We ran MACE-MPA-0 (machine-learned potential) on Au3Cu2 (110) in I4/mmm (6.0 Å film) and found that its surface energy is 0.97 J/m². Measurements on Cu0.4Au0.6 (alloy) find a mean surface energy of 0.91 J/m² (1123 K).

When UAsS (100) in I4/mmm (3.8 Å film) is calculated with LDA, the surface energy is 1.26 J/m².

When VB (110) in I41/amd (6.3 Å film) is calculated with MACE-MPA-0 (machine-learned potential), the surface energy is 3.40 J/m².

We ran PBEsol on ScAu3 (100) in Pmmn (9.6 Å film) and found that its surface energy is 1.25 J/m².